When RbVO6S (space group P2_12_12_1, orthorhombic) is calculated with r2SCAN, the electronic part of the relative permittivity (ε_el) is 3.11, the ε_ion is 6.10, the refractive index n is 1.76, the optical birefringence is 0.176, the electronic zero-frequency reflectivity R(0) is 0.076 and the electronic polarizability volume is 13.3 Å³ per formula unit.

When Ba6SrZrB6O18 (space group R-3, rhombohedral) is calculated with HSE06, the electronic part of the relative permittivity (ε_el) is 3.03, the refractive index n is 1.74, the optical birefringence is 0.013, the electronic zero-frequency reflectivity R(0) is 0.073 and the electronic polarizability volume is 45.1 Å³ per formula unit.

When FeSrSbO5 (space group C2/c, monoclinic) is calculated with r2SCAN+U and HSE06, the electronic part of the relative permittivity (ε_el) is 3.70, the ε_ion is 7.60, the refractive index n is 1.92, the optical birefringence is 0.107, the electronic zero-frequency reflectivity R(0) is 0.100 and the electronic polarizability volume is 12.4 Å³ per formula unit.

When In7GaP8 (space group F-43m) is calculated with HSE06, the electronic part of the relative permittivity (ε_el) is 9.11, the refractive index n is 3.02, the optical birefringence is 0.000, the electronic zero-frequency reflectivity R(0) is 0.252 and the electronic polarizability volume is 69.1 Å³ per formula unit.

We ran r2SCAN+U+rVV10 and HSE06 on TiSbS3 (space group Pnma, orthorhombic) and found that its electronic part of the relative permittivity (ε_el) is 9.10, its ε_ion is 14.4, its refractive index n is 3.02, its optical birefringence is 0.279, its electronic zero-frequency reflectivity R(0) is 0.252 and its electronic polarizability volume is 18.9 Å³ per formula unit.

When Cs2ZnRuC6N6 (space group Fm-3m, cubic) is calculated with HSE06, the electronic part of the relative permittivity (ε_el) is 2.84, the refractive index n is 1.69, the optical birefringence is 0.000, the electronic zero-frequency reflectivity R(0) is 0.065 and the electronic polarizability volume is 27.1 Å³ per formula unit.

When K2Ca2C3O9 (space group R3, rhombohedral) is calculated with r2SCAN, the electronic part of the relative permittivity (ε_el) is 2.50, the ε_ion is 5.12, the refractive index n is 1.58, the optical birefringence is 0.018, the electronic zero-frequency reflectivity R(0) is 0.051 and the electronic polarizability volume is 16.8 Å³ per formula unit.

When silver zinc phosphate (space group P2_1/c, monoclinic) is calculated with r2SCAN, the electronic part of the relative permittivity (ε_el) is 2.95, the ε_ion is 3.91, the refractive index n is 1.72, the optical birefringence is 0.010, the electronic zero-frequency reflectivity R(0) is 0.070 and the electronic polarizability volume is 9.25 Å³ per formula unit.

We ran HSE06 on WBaF7 (space group P2_1/m, monoclinic) and found that its electronic part of the relative permittivity (ε_el) is 2.42, its refractive index n is 1.55, its optical birefringence is 0.029, its electronic zero-frequency reflectivity R(0) is 0.047 and its electronic polarizability volume is 9.94 Å³ per formula unit.

We ran HSE06 on TiIn2MgO6 (space group R3, rhombohedral) and found that its electronic part of the relative permittivity (ε_el) is 4.24, its refractive index n is 2.06, its optical birefringence is 0.078, its electronic zero-frequency reflectivity R(0) is 0.120 and its electronic polarizability volume is 14.1 Å³ per formula unit.

When Cu2Mg7O9 (space group P-1) is calculated with r2SCAN and HSE06, the electronic part of the relative permittivity (ε_el) is 3.49, the ε_ion is 8.55, the refractive index n is 1.87, the optical birefringence is 0.119, the electronic zero-frequency reflectivity R(0) is 0.092 and the electronic polarizability volume is 18.3 Å³ per formula unit.

When FeCuCa2O3S (space group P4/nmm, tetragonal) is calculated with HSE06, the electronic part of the relative permittivity (ε_el) is 5.09, the refractive index n is 2.26, the optical birefringence is 0.107, the electronic zero-frequency reflectivity R(0) is 0.149 and the electronic polarizability volume is 14.9 Å³ per formula unit.

When Ba3Al4O9 (space group P-1) is calculated with HSE06, the electronic part of the relative permittivity (ε_el) is 2.85, the refractive index n is 1.69, the optical birefringence is 0.013, the electronic zero-frequency reflectivity R(0) is 0.066 and the electronic polarizability volume is 23.2 Å³ per formula unit.

When CaAg2GeS4 (space group I222) is calculated with r2SCAN, the electronic part of the relative permittivity (ε_el) is 6.27, the ε_ion is 8.79, the refractive index n is 2.50, the optical birefringence is 0.268, the electronic zero-frequency reflectivity R(0) is 0.184 and the electronic polarizability volume is 26.7 Å³ per formula unit.

When Ca6VO8 (space group I4/mmm) is calculated with HSE06, the electronic part of the relative permittivity (ε_el) is 3.43, the refractive index n is 1.85, the optical birefringence is 0.012, the electronic zero-frequency reflectivity R(0) is 0.089 and the electronic polarizability volume is 22.2 Å³ per formula unit.

When BaAsSe2 (space group C2, monoclinic) is calculated with HSE06, the electronic part of the relative permittivity (ε_el) is 6.63, the refractive index n is 2.57, the optical birefringence is 0.553, the electronic zero-frequency reflectivity R(0) is 0.194 and the electronic polarizability volume is 19.3 Å³ per formula unit.

We ran r2SCAN on barium zinc fluoride (space group Cmc2_1, orthorhombic) and found that its electronic part of the relative permittivity (ε_el) is 2.41, its ε_ion is 9.70, its refractive index n is 1.55, its optical birefringence is 0.032, its electronic zero-frequency reflectivity R(0) is 0.047 and its electronic polarizability volume is 6.78 Å³ per formula unit. Experiment gives BaZnF4 (Cmc21) a refractive index of 1.524 (at 530 nm, greatest principal value).

We ran HSE06 on wurtzite magnesium telluride and found that its electronic part of the relative permittivity (ε_el) is 4.98, its refractive index n is 2.23, its optical birefringence is 0.022, its electronic zero-frequency reflectivity R(0) is 0.145 and its electronic polarizability volume is 9.10 Å³ per formula unit.

When SnMg3SrN4 (space group Cm, monoclinic) is calculated with r2SCAN, the electronic part of the relative permittivity (ε_el) is 5.68, the ε_ion is 12.3, the refractive index n is 2.38, the optical birefringence is 0.021, the electronic zero-frequency reflectivity R(0) is 0.167 and the electronic polarizability volume is 18.5 Å³ per formula unit.

We ran r2SCAN and r2SCAN+rVV10 on AuRbI3 (space group C2/m, monoclinic) and found that its electronic part of the relative permittivity (ε_el) is 8.91, its ε_ion is 4.63, its refractive index n is 2.99, its optical birefringence is 1.374, its electronic zero-frequency reflectivity R(0) is 0.248 and its electronic polarizability volume is 34.4 Å³ per formula unit.

When strontium monoaluminate (space group P6_122, hexagonal) is calculated with r2SCAN (remark: has imaginary modes), the electronic part of the relative permittivity (ε_el) is 2.76, the refractive index n is 1.66, the optical birefringence is 0.003, the electronic zero-frequency reflectivity R(0) is 0.062, the electronic polarizability volume is 8.46 Å³ per formula unit and the highest polar longitudinal optical phonon frequency is 940 cm-1. Experimentally, SrAl2O4 (P21) has a refractive index of 1.663 (at 589 nm, greatest principal value).

When NbDySr2O6 (space group P2_1/c, monoclinic) is calculated with r2SCAN, the electronic part of the relative permittivity (ε_el) is 4.25, the ε_ion is 27.4, the refractive index n is 2.06, the optical birefringence is 0.010, the electronic zero-frequency reflectivity R(0) is 0.120 and the electronic polarizability volume is 17.5 Å³ per formula unit.

When MnZnGeO4 (space group Pnma, orthorhombic) is calculated with r2SCAN+U and PBEsol+U, the electronic part of the relative permittivity (ε_el) is 4.06, the ε_ion is 6.74, the refractive index n is 2.01, the optical birefringence is 0.099, the electronic zero-frequency reflectivity R(0) is 0.113 and the electronic polarizability volume is 9.91 Å³ per formula unit.

We ran r2SCAN+U and HSE06 on VSnCa2O6 (space group P2_1/c, monoclinic) and found that its electronic part of the relative permittivity (ε_el) is 4.46, its ε_ion is 20.0, its refractive index n is 2.11, its optical birefringence is 0.051, its electronic zero-frequency reflectivity R(0) is 0.128 and its electronic polarizability volume is 14.8 Å³ per formula unit.

When C8H10K2N2Zn (space group C2/c, monoclinic) is calculated with r2SCAN and r2SCAN+rVV10, the electronic part of the relative permittivity (ε_el) is 2.44, the ε_ion is 1.89, the refractive index n is 1.56, the optical birefringence is 0.014, the electronic zero-frequency reflectivity R(0) is 0.048 and the electronic polarizability volume is 23.3 Å³ per formula unit.

We ran HSE06 on K2Mg(H2P2O7)2·2H2O (space group P-1, triclinic) and found that its electronic part of the relative permittivity (ε_el) is 2.20, its refractive index n is 1.48, its optical birefringence is 0.042, its electronic zero-frequency reflectivity R(0) is 0.038 and its electronic polarizability volume is 24.3 Å³ per formula unit.

We ran HSE06 on terbium triformate (space group R3m, rhombohedral) and found that its electronic part of the relative permittivity (ε_el) is 2.86, its refractive index n is 1.69, its optical birefringence is 0.018, its electronic zero-frequency reflectivity R(0) is 0.066 and its electronic polarizability volume is 11.3 Å³ per formula unit.

When Ti7ZrBa8O24 (space group I4mm, tetragonal) is calculated with r2SCAN (remark: has imaginary modes), the electronic part of the relative permittivity (ε_el) is 5.36, the refractive index n is 2.32, the optical birefringence is 0.116, the electronic zero-frequency reflectivity R(0) is 0.157, the electronic polarizability volume is 74.6 Å³ per formula unit and the highest polar longitudinal optical phonon frequency is 801 cm-1.

We ran r2SCAN+U and HSE06 on WCoLaNaO6 (space group P2_1, monoclinic) and found that its electronic part of the relative permittivity (ε_el) is 4.39, its ε_ion is 15.8, its refractive index n is 2.10, its optical birefringence is 0.059, its electronic zero-frequency reflectivity R(0) is 0.125 and its electronic polarizability volume is 15.3 Å³ per formula unit.

We ran HSE06 on CH3CoNa3O7P2 (space group P2_1/m, monoclinic) and found that its electronic part of the relative permittivity (ε_el) is 2.46, its refractive index n is 1.57, its optical birefringence is 0.023, its electronic zero-frequency reflectivity R(0) is 0.049 and its electronic polarizability volume is 15.0 Å³ per formula unit.

We ran r2SCAN on Y3IrO6 (space group R-3) and found that its electronic part of the relative permittivity (ε_el) is 4.65, its ε_ion is 8.66, its refractive index n is 2.16, its optical birefringence is 0.090, its electronic zero-frequency reflectivity R(0) is 0.134 and its electronic polarizability volume is 17.7 Å³ per formula unit.

When gallium metaphosphate (space group P2_1/c, monoclinic) is calculated with HSE06, the electronic part of the relative permittivity (ε_el) is 2.24, the refractive index n is 1.50, the optical birefringence is 0.014, the electronic zero-frequency reflectivity R(0) is 0.040 and the electronic polarizability volume is 13.2 Å³ per formula unit.